At the B2GP-PLYP-D3(BJ)//ωB97X-D3(BJ) level, the gas-phase dissociation Pt(CO)3(PMe3) → Pt(CO)3 + PMe3 (remark: not checked against measurements) shows a 0 K bond dissociation energy of 1.45 eV. At the r2SCAN-D4//ωB97X-D3(BJ) level, the gas-phase dissociation SbMe2(NEtMe) → SbMe2 + NEtMe (remark: not checked against measurements) shows a 0 K bond dissociation energy of 1.95 eV. According to ωB97M-V//ωB97X-D3(BJ), the gas-phase dissociation Ti(SiH3)(NMe2)3 → Ti(NMe2)3 + SiH3 (remark: not checked against measurements) has a 0 K bond dissociation energy of 2.39 eV. At the PBE0-D3(BJ)//ωB97X-D3(BJ) level, the gas-phase dissociation Si(OMe)3(acac) → Si(OMe)3 + acac (acac: acetylacetonato) (remark: not checked against measurements) shows a 0 K bond dissociation energy of 4.21 eV. At the r2SCAN-D4//ωB97X-D3(BJ) level, the gas-phase dissociation ScH(tBu)2 → Sc(tBu)2 + H (remark: not checked against measurements) shows a 0 K bond dissociation energy of 3.12 eV. At the CCSD(T)//ωB97X-D3(BJ) level, the gas-phase dissociation GeCl2(OMe2) → GeCl2 + Me2O (remark: not checked against measurements) shows a 0 K bond dissociation energy of 0.70 eV. According to B2GP-PLYP-D3(BJ)//ωB97X-D3(BJ), the gas-phase dissociation Cr(CO)4(NCMe) → Cr(CO)3(NCMe) + CO (NCMe: acetonitrile) (remark: not checked against measurements) has a 0 K bond dissociation energy of 1.68 eV. According to r2SCAN-D4//ωB97X-D3(BJ), the gas-phase dissociation LaCl2(NHtBu) → LaCl2 + NHtBu (remark: not checked against measurements) has a 0 K bond dissociation energy of 3.77 eV.